Simulation summary

Calculations on a Ga atom (bonded to 5 O; 3.77 Å from the defect) at an O vacancy holding one H (charge +1; as H on metal; the missing O was bonded to 3 In; nearest metals In at 2.1 Å, In at 2.2 Å, In at 2.4 Å, In at 3.1 Å and In at 3.2 Å) in amorphous indium gallium zinc oxide with an atomic ratio of In:Ga:Zn = 4:2:3 with r2SCAN (remark: not checked against measurements; a learned potential made the glass; without the cell's charged background, about 0.2 eV higher per unit of positive charge; with the core hole its sign may differ) yield an initial-state Ga 1s binding-energy shift (relative to its element's mean in the defect-free film) of 0.12 eV and an initial-state Ga 1s binding-energy shift (relative to the same atom without the defect) of 0.04 eV. Calculations on a Ga atom (bonded to 4 O; to 5 O without the defect; 2.27 Å from the defect) at an O vacancy (charge 0; the missing O was bonded to 1 In and 3 Ga; nearest metals In at 1.8 Å, Ga at 1.9 Å, Ga at 2.3 Å, Ga at 2.3 Å and Ga at 3.2 Å) in a-InGaO (In:Ga = 1:2) with r2SCAN (remark: not checked against measurements; a learned potential made the glass; with the core hole its sign may differ) yield an initial-state Ga 1s binding-energy shift (relative to its element's mean in the defect-free film) of 0.57 eV and an initial-state Ga 1s binding-energy shift (relative to the same atom without the defect) of 0.21 eV. Calculations on a Ga atom (bonded to 5 O; to 4 O without the defect; 3.51 Å from the defect) at an O vacancy (charge 0; the missing O was bonded to 1 Ga and 2 Zn; nearest metals Ga at 1.6 Å, Zn at 1.6 Å, Zn at 2.8 Å, Zn at 3.0 Å and Zn at 3.3 Å) in amorphous In-Ga-Zn oxide (In:Ga:Zn = 2:1:1) with r2SCAN (remark: not checked against measurements; a learned potential made the glass; with the core hole its sign may differ) yield an initial-state Ga 1s binding-energy shift (relative to its element's mean in the defect-free film) of -0.20 eV and an initial-state Ga 1s binding-energy shift (relative to the same atom without the defect) of -0.04 eV. With r2SCAN, we obtain for a Ga atom (bonded to 5 O; 3.87 Å from the defect) at an O vacancy holding one H (charge +1; as H on metal; the missing O was bonded to 2 In and 1 Ga; nearest metals In at 2.0 Å, In at 2.2 Å, Ga at 2.9 Å, Ga at 3.1 Å and Zn at 3.2 Å) in amorphous InGaZnO4 of low density (5.53 g/cm³) (remark: not checked against measurements; a learned potential made the glass; without the cell's charged background, about 0.2 eV higher per unit of positive charge; with the core hole its sign may differ) an initial-state Ga 1s binding-energy shift (relative to its element's mean in the defect-free film) of -0.23 eV and an initial-state Ga 1s binding-energy shift (relative to the same atom without the defect) of -0.02 eV. Calculations on a Ga atom (bonded to 5 O; 3.18 Å from the defect) at an O vacancy holding two H (charge +2; as one H on metal and a hydroxyl; the missing O was bonded to 2 In and 1 Ga; nearest metals In at 2.1 Å, In at 2.4 Å, Ga at 2.4 Å, Ga at 3.2 Å and Zn at 3.5 Å) in amorphous indium gallium zinc oxide with an atomic ratio of In:Ga:Zn = 3:1:2 with r2SCAN (remark: not checked against measurements; a learned potential made the glass; without the cell's charged background, about 0.2 eV higher per unit of positive charge; with the core hole its sign may differ) yield an initial-state Ga 1s binding-energy shift (relative to its element's mean in the defect-free film) of 0.33 eV and an initial-state Ga 1s binding-energy shift (relative to the same atom without the defect) of 0.02 eV. With r2SCAN, we obtain for a Ga atom (bonded to 4 O; 2.84 Å from the defect) at an O vacancy (charge +2; the missing O was bonded to 1 In, 1 Ga and 1 Zn; nearest metals In at 2.2 Å, Zn at 2.3 Å, Ga at 2.8 Å, Zn at 3.1 Å and Zn at 3.4 Å) in amorphous In-Ga-Zn oxide (In:Ga:Zn = 1:1:4) (remark: not checked against measurements; a learned potential made the glass; without the cell's charged background, about 0.2 eV higher per unit of positive charge; with the core hole its sign may differ) an initial-state Ga 1s binding-energy shift (relative to its element's mean in the defect-free film) of 0.19 eV and an initial-state Ga 1s binding-energy shift (relative to the same atom without the defect) of 0.27 eV. Calculations on a Ga atom (bonded to 4 O; 2.96 Å from the defect) at an O vacancy holding one H (charge +1; as H on metal; the missing O was bonded to 3 Ga; nearest metals Ga at 1.9 Å, Ga at 2.2 Å, Ga at 2.3 Å, Ga at 3.3 Å and Ga at 3.7 Å) in amorphous Ga2O3 with r2SCAN (remark: not checked against measurements; a learned potential made the glass; without the cell's charged background, about 0.2 eV higher per unit of positive charge; with the core hole its sign may differ) yield an initial-state Ga 1s binding-energy shift (relative to its element's mean in the defect-free film) of 0.05 eV and an initial-state Ga 1s binding-energy shift (relative to the same atom without the defect) of 0.12 eV. With r2SCAN, we obtain for a Ga atom (bonded to 4 O; 3.81 Å from the defect) at an O vacancy (charge +2; the missing O was bonded to 1 In and 2 Ga; nearest metals Ga at 2.3 Å, In at 2.3 Å, Ga at 2.8 Å, Ga at 3.2 Å and Ga at 3.2 Å) in amorphous indium gallium zinc oxide with an atomic ratio of In:Ga:Zn = 1:3:2 (remark: not checked against measurements; a learned potential made the glass; without the cell's charged background, about 0.2 eV higher per unit of positive charge; with the core hole its sign may differ) an initial-state Ga 1s binding-energy shift (relative to its element's mean in the defect-free film) of 0.38 eV and an initial-state Ga 1s binding-energy shift (relative to the same atom without the defect) of 0.11 eV. Calculations on a Ga atom (bonded to 4 O; 2.87 Å from the defect) at interstitial H (charge +1; as a hydroxyl; nearest metals Ga at 2.4 Å, In at 2.6 Å, Ga at 2.9 Å, In at 3.0 Å and In at 3.2 Å) in a-InGaO (In:Ga = 1:1) with r2SCAN (remark: not checked against measurements; a learned potential made the glass; without the cell's charged background, about 0.2 eV higher per unit of positive charge; with the core hole its sign may differ) yield an initial-state Ga 1s binding-energy shift (relative to its element's mean in the defect-free film) of -0.25 eV and an initial-state Ga 1s binding-energy shift (relative to the same atom without the defect) of 0.14 eV. With r2SCAN, we obtain for a Ga atom (bonded to 4 O; 3.30 Å from the defect) at interstitial H (charge -1; as a hydroxyl; nearest metals Ga at 2.3 Å, Zn at 2.5 Å, Zn at 2.8 Å, Zn at 2.9 Å and Zn at 3.0 Å) in a-GaZnO (Ga:Zn = 1:1) (remark: not checked against measurements; a learned potential made the glass; metals trap two of the electrons, and in HSE06 such forms are almost never as stable as charge +1; includes a lasting rearrangement of the glass; without the cell's charged background, about 0.2 eV higher per unit of positive charge; with the core hole its sign may differ) an initial-state Ga 1s binding-energy shift (relative to its element's mean in the defect-free film) of 0.05 eV and an initial-state Ga 1s binding-energy shift (relative to the same atom without the defect) of 0.16 eV. With r2SCAN, we obtain for a Ga atom (bonded to 4 O; 3.77 Å from the defect) at an O vacancy holding one H (charge +1; as H on metal; the missing O was bonded to 3 Ga; nearest metals Ga at 1.8 Å, Ga at 2.3 Å, Ga at 2.8 Å, Ga at 3.0 Å and Ga at 3.1 Å) in amorphous indium gallium zinc oxide with an atomic ratio of In:Ga:Zn = 1:4:1 (remark: not checked against measurements; a learned potential made the glass; without the cell's charged background, about 0.2 eV higher per unit of positive charge; with the core hole its sign may differ) an initial-state Ga 1s binding-energy shift (relative to its element's mean in the defect-free film) of 0.13 eV and an initial-state Ga 1s binding-energy shift (relative to the same atom without the defect) of -0.08 eV. Calculations on a Ga atom (bonded to 5 O; 3.19 Å from the defect) at an O vacancy holding two H (charge +2; as one H on metal and a hydroxyl; the missing O was bonded to 2 In and 2 Zn; nearest metals Zn at 1.8 Å, In at 2.1 Å, In at 2.4 Å, Zn at 3.0 Å and Ga at 3.4 Å) in amorphous indium gallium zinc oxide with an atomic ratio of In:Ga:Zn = 1:1:2 with r2SCAN (remark: not checked against measurements; a learned potential made the glass; without the cell's charged background, about 0.2 eV higher per unit of positive charge; with the core hole its sign may differ) yield an initial-state Ga 1s binding-energy shift (relative to its element's mean in the defect-free film) of -0.28 eV and an initial-state Ga 1s binding-energy shift (relative to the same atom without the defect) of 0.08 eV. Calculations on a Ga atom (neighbours O at 1.79, 1.82, 1.83 and 1.92 Å; nearest metal Zn at 2.89 Å) in amorphous indium gallium zinc oxide with an atomic ratio of In:Ga:Zn = 2:2:1 (defect-free, quenched sample 2) with r2SCAN (remark: not checked against measurements; a learned potential made the glass) yield an initial-state Ga 1s binding-energy shift (relative to its element's mean in the defect-free film) of -0.15 eV. With r2SCAN, we obtain for a Ga atom (bonded to 4 O; to 5 O without the defect; 2.43 Å from the defect) at an O vacancy (charge 0; the missing O was bonded to 1 In, 2 Ga and 1 Zn; nearest metals Ga at 1.5 Å, In at 1.9 Å, Zn at 2.0 Å, Ga at 2.4 Å and In at 3.2 Å) in amorphous In-Ga-Zn oxide (In:Ga:Zn = 2:1:3) (remark: not checked against measurements; a learned potential made the glass; with the core hole its sign may differ) an initial-state Ga 1s binding-energy shift (relative to its element's mean in the defect-free film) of 0.01 eV and an initial-state Ga 1s binding-energy shift (relative to the same atom without the defect) of 0.10 eV. Calculations on a Ga atom (bonded to 6 O; 3.77 Å from the defect) at interstitial H (charge -1; as a hydroxyl; nearest metals Ga at 2.3 Å, In at 2.6 Å, Ga at 2.7 Å, In at 3.0 Å and Ga at 3.5 Å) in a-InGaO (In:Ga = 2:1) with r2SCAN (remark: not checked against measurements; a learned potential made the glass; it may ionize in a larger cell; metals trap two of the electrons, and in HSE06 such forms are almost never as stable as charge +1; includes a lasting rearrangement of the glass; without the cell's charged background, about 0.2 eV higher per unit of positive charge; with the core hole its sign may differ) yield an initial-state Ga 1s binding-energy shift (relative to its element's mean in the defect-free film) of -0.01 eV and an initial-state Ga 1s binding-energy shift (relative to the same atom without the defect) of 0.04 eV. With r2SCAN, we obtain for a Ga atom (bonded to 5 O and 1 H; to 5 O without the defect; 2.03 Å from the defect) at interstitial H (charge -1; as H on metal; nearest metals Ga at 1.6 Å, Ga at 2.0 Å, Ga at 2.4 Å, In at 3.1 Å and Ga at 3.2 Å) in amorphous In-Ga oxide (In:Ga = 1:5) (remark: not checked against measurements; a learned potential made the glass; usually not the lowest form at this charge; without the cell's charged background, about 0.2 eV higher per unit of positive charge; with the core hole its sign may differ) an initial-state Ga 1s binding-energy shift (relative to its element's mean in the defect-free film) of -0.14 eV and an initial-state Ga 1s binding-energy shift (relative to the same atom without the defect) of -0.10 eV. With r2SCAN, we obtain for a Ga atom (bonded to 4 O; 2.91 Å from the defect) at an O vacancy holding one H (charge -1; as H on metal; the missing O was bonded to 2 Ga and 2 Zn; nearest metals Ga at 1.1 Å, Ga at 1.7 Å, Zn at 2.5 Å, Ga at 3.2 Å and Zn at 3.4 Å) in a-GaZnO (Ga:Zn = 2:1) (remark: not checked against measurements; a learned potential made the glass; metals trap two of the electrons, and in HSE06 such forms are almost never as stable as charge +1; includes a lasting rearrangement of the glass; without the cell's charged background, about 0.2 eV higher per unit of positive charge; with the core hole its sign may differ) an initial-state Ga 1s binding-energy shift (relative to its element's mean in the defect-free film) of 0.14 eV and an initial-state Ga 1s binding-energy shift (relative to the same atom without the defect) of -0.11 eV.